DFT results

According to MS2, α-CoI2 (remark: in its own antiferromagnetic order) has a net magnetization of 0.00 μ_B/atom.
According to BEEF-vdW, Cu2 Ni1 Sn1 in Fm-3m, #225 has a net magnetization of 0.00 μ_B/atom.
At the PBE0 level, C40 NbSi2 in P6222, #180 shows a net magnetization of 0.00 μ_B/atom.
According to B3LYP, Eu1 Pd2 Si2 in I4/mmm, #139 (remark: in its own antiferromagnetic order) has a net magnetization of 0.00 μ_B/atom.
At the vdW-DF3-opt2 level, Tb3Fe5O12 in Ia-3d (remark: 4f moments left out) shows a net magnetization of 0.25 μ_B/atom. When it is measured, the saturation moment per atom is 0.91 μB (garnet).
At the r²SCAN+D3 level, Ti3GeC2 in P63/mmc shows a net magnetization of 0.00 μ_B/atom.
At the B3LYP level, Ba2 Gd1 In1 Se5 in Cmc21, #36 (remark: in its own antiferromagnetic order) shows a net magnetization of 0.00 μ_B/atom.
According to optB88-vdW, hexagonal Mn5Si3 (remark: in its own antiferromagnetic order) has a net magnetization of 0.00 μ_B/atom.